Computed values

entrance-channel complex of the gas-phase Ta(CH₃)₃Cl₂ + Si₂H₆ → Ta(SiH₃)(CH₃)₃Cl + SiH₃Cl silylation, S = 0; ωB97X-D3(BJ); distance between the Si and Cl atoms that become bonded in the reaction: 3.62 angstrom; Mayer bond order (MBO) of the Si–Cl bond created during the reaction: 0.00
the first transition state in the aqueous cleavage of the Si-Cl bond of SiCl(OH)2-Cl by HF, 3 further explicit waters, etchant at 1 mol/L, associative path; at this point: Si-F forms and 2 H transfers; B3LYP-D4/C-PCM; Si–Cl distance to the leaving group: 2.076 angstrom; imaginary-mode frequency νi (magnitude): 219 cm⁻¹; Si-F distance (forming bond): 2.282 angstrom; angle between the incoming and leaving groups at the reaction center: 84 degrees